DFT results

compound, system, functional, remark, result
RuHF4(a) + H(a) → RuF4(a) + H2(a) on RuAl(100) (Al-terminated), -, RPBE//rev-vdW-DF2, this method puts whole depositions too far uphill, ΔE of reaction with adsorbates at infinite separation 0.08 eV
CH3CH(CH3)CH3(a) → CH3C(CH3)CH3(a) + H(a) on the (110) face of CsCl-prototype RuSi terminated by both Ru and Si, -, rev-vdW-DF2, not checked against measurements, ΔE of reaction with adsorbates at infinite separation 0.68 eV
reaction NH3* + Cl* → NH2* + HCl* on the Co(0001) surface, -, RPBE//rev-vdW-DF2, not checked against measurements, ΔE of reaction with adsorbates at infinite separation 1.70 eV
"loss of one H atom from adsorbed CH3OH to the Co/Si-terminated CoSi(100) surface, leaving CH3O* and H*", -, r2SCAN+rVV10//rev-vdW-DF2, not checked against measurements; the energy of spin polarization is rev-vdW-DF2's; the slab's lower magnetic state isn't used, ΔE of reaction with adsorbates at infinite separation -0.45 eV
a-SiC:H with 42 at.% H (modeled as Si40C44H60), "reaction Si-H + H2 → Si-H + H2 of one molecule with one Si-H bond, one 1.48 Å bond taken as typical, bond lengths at the attacked Si: 1.48 Å to H and 1.84, 1.88, 1.95 Å to C, outgoing H attached to 1 Si", r2SCAN+rVV10, "this method missed its lab check on reaction energies; the glass is a bond-switching model; an exchange, so it measures only a rearrangement of the glass", "reaction energy (relative to the gas-phase molecule and pristine glass, by-product in the gas phase, negative if exothermic) 0.00 eV"
the reaction Al(CH3)(Cp)* → Al(CH3)* + (Cp)* on Al-terminated θ-CuAl2(001), -, r2SCAN+rVV10//rev-vdW-DF2, this method puts whole depositions too far uphill; a bond is so stretched that an adsorbate may be little more than its pieces, ΔE of reaction with adsorbates at infinite separation -0.20 eV
non-crystalline Al2SiO5, "reaction Si-O + NH3 → Si-NH2 + H-O of one molecule with one Si-O bond, one typical scissile bond of 1.61 Å, first coordination shell of the attacked Si: 4 O, of the leaving O: 1 Si and 1 Al subtending 150°", rev-vdW-DF2 on r2SCAN+rVV10 geometries, the same calculation in r2SCAN+rVV10 missed its lab check on reaction energies; a learned potential made the glass; other bonds change too; the search is unsure in glasses with a metal; the attacked bond doesn't fully break, overall reaction energy from the free gas molecule and guest-free glass to the product (negative if downhill) 1.59 eV
the reaction Ru(EtCp)(dmpd)* → Ru(cyclo[C(CH2CH3)CCHCHCH])(dmpd)* + H* on Ru(10-15), "dmpd: 2,4-dimethylpentadienyl", rev-vdW-DF2, this method puts whole depositions too far uphill, ΔE of reaction with adsorbates at infinite separation -1.60 eV
reaction Co(CH3C(O)CHC(CH2)O)(acac)* → Co(acac)* + CH3C(O)CHC(CH2)O* on Al/Co-terminated CoAl(110), acac: acetylacetonate, optB88-vdW//rev-vdW-DF2, this method puts whole depositions too far uphill; the program warned about an electronic state, ΔE of reaction with adsorbates at infinite separation -0.27 eV
bare W(110), "reaction Ru(EtCp)(NC4H4) → C11H12NRu* + H* (by C-H scission; Ru(EtCp)(NC4H4) = (ethylcyclopentadienyl)(pyrrolyl)ruthenium), 1.13 nm² cell", r2SCAN+rVV10, not checked against measurements, "final-state energy with products adsorbed, relative to reactants at infinite separation -4.96 eV"
cyclo[CCCCHCH(O)CH]_ad + O_ad → cyclo[CCCCCH(O)CH]_ad + OH_ad on the (110) surface of Mo, -, rev-vdW-DF2, not checked against measurements, ΔE of reaction with adsorbates at infinite separation 0.94 eV
conversion of adsorbed TiI4 and adsorbed AlH2 into adsorbed AlH2I and adsorbed TiI3 on Al-terminated Al3Ti(110), -, rev-vdW-DF2, this method puts whole depositions too far uphill, ΔE of reaction with adsorbates at infinite separation -0.28 eV